Simulation summary

MgSn2ZnTe4 (space group P2/m) by DFT-PBEsol -> average of the 6 shortest interatomic distances from the Zn site 2.903 angstrom